Task: estimate the hybrid DFT (HSE06) result for Te replacing Br in NaBrF$_2$ in P6$_3$/mmc (1 in 8) (remark: doubtful: it includes the strain energy of another functional's geometry).
Answer: ΔE$_{sub}$ 0.37 eV

Task: estimate the mBEEF result for Al replacing B in LaCoBN in P4/nmm (1 in 8) (remark: doubtful: it includes the strain energy of another functional's geometry).
Answer: ΔE$_{sub}$ 0.90 eV

Task: estimate the SevenNet-0 (machine-learned potential) result for Zn substituting for V in A15 V3Pd in Pm-3n (1 in 24).
Answer: ΔE$_{sub}$ -0.23 eV

Q: What does r²SCAN+rVV10 give for As replacing N (site 2 of 8) in Zn$_3$In$_2$Ge$_3$N$_8$ in Pm (1 in 16)?
A: The ΔE$_{sub}$ is 1.72 eV.

Q: What does mBEEF give for Ca replacing Mg in MgRh$_2$Pt in P4/mmm (1 in 8) (remark: doubtful: it includes the strain energy of another functional's geometry)?
A: The ΔE$_{sub}$ is 1.09 eV.

Task: estimate the hybrid DFT (HSE06) result for Ag replacing In (6-fold site) in SrIn$_5$ in F$\bar{4}$3m (1 in 20) (remark: doubtful).
Answer: ΔE$_{sub}$ 0.01 eV

Q: What does r²SCAN+SOC give for Ba substituting for Th in Th2Al2C3 in Pnnm (1 in 8)?
A: The ΔE$_{sub}$ is 3.53 eV.

Q: What does hybrid DFT (HSE06) give for Co substituting for Os in PuOsB4 in Cmmm (1 in 4) (remark: not the ground state; doubtful: it includes the strain energy of another functional's geometry)?
A: The ΔE$_{sub}$ is 0.68 eV.

Q: What does OFR2 give for Al replacing Ni in Ni$_2$Si$_3$ in P6$_3$/mmc (1 in 12) (remark: doubtful: it includes the strain energy of another functional's geometry)?
A: The ΔE$_{sub}$ is 1.85 eV.

Task: estimate the hybrid DFT (HSE06) result for Sb replacing P (site 2 of 2) in Cu$_3$P$_2$O$_8$ in R3 (1 in 4) (remark: not the ground state; doubtful: it includes the strain energy of another functional's geometry).
Answer: ΔE$_{sub}$ 4.49 eV

Q: What does DFT (PBEsol) give for Au substituting for Ag in Pt3Ag in P-6m2 (1 in 9)?
A: The ΔE$_{sub}$ is 0.06 eV.

Q: What does vdW-DF-C09 give for Ge substituting for Sn (next to 5 Se and 1 Te) in Sn2Se3Te in Pm (1 in 8) (remark: doubtful: it includes the strain energy of another functional's geometry)?
A: The ΔE$_{sub}$ is 0.75 eV.